{"formula": "CrPd6Zn", "sg": "#47", "case": "substitutional gold on the zinc site (AuZn), 1 in 4", "xc": "DFT (PBEsol)", "lattice constant a [Å]": 3.853, "lattice constant b [Å]": 3.855, "lattice constant c [Å]": 7.701, "mean distance from the doped site to its 12 nearest neighbours [Å]": 2.773, "change in volume per atom [%]": 0.899}
{"formula": "AgFeSc2", "sg": "#123", "case": "(110) slab, 4.4 Å film", "xc": "rMS-RPBEl", "remark": "doubtful", "density of states within about 0.2 eV of the Fermi level [states/eV per atom]": 1.387}
{"formula": "Cl2F2RbSc", "sg": "#123", "xc": "evGW@r2SCAN", "calculated widest gap near the Fermi level [eV]": 10.13, "calculated gap between filled and empty levels [eV]": 10.13}
{"formula": "Ti4Al3", "sg": "P63/m", "case": "(0001) surface, 6.7 Å film", "xc": "HSE06 hybrid DFT", "density of states within about 0.2 eV of the Fermi level [states/eV per atom]": 0.715}